First-principles data

- ZrSi2 in contact with Si (001), with segregated Cl: DFT-r2SCAN interfacial energy per unit area (γ_int) 0.74 J m-2